Calculated properties

## CsZr3Bi3Te (R-3m)
r2SCAN results
ratio of the middle to the lowest plasma frequency: 7.7

## tetragonal Sr$_{3}$Cu$_{4}$P$_{4}$F$_{2}$ (I4/mmm)
r2SCAN results
ratio of the middle to the lowest plasma frequency: 11.2

## CsRuPt3P2 (P4/nmm)
PBEsol results
ratio of the middle to the lowest plasma frequency: 9.5

## rhombohedral Ba$_{3}$Pd$_{2}$Bi$_{2}$S (R$\bar{3}$m)
r2SCAN results
ratio of the middle to the lowest plasma frequency: 14.0

## tetragonal BaAcNi$_{3}$As$_{3}$O (P4/nmm)
r2SCAN results
ratio of the middle to the lowest plasma frequency: 12.6

## tetragonal KAl$_{2}$Ge (P4/nmm)
r2SCAN results
ratio of the middle to the lowest plasma frequency: 16.5

## rhombohedral Li3Y2IrI4 (#166)
r2SCAN+rVV10 results
ratio of the middle to the lowest plasma frequency: 4.7

## La2C2I (P-1)
r2SCAN results
ratio of the middle to the lowest plasma frequency: 10.9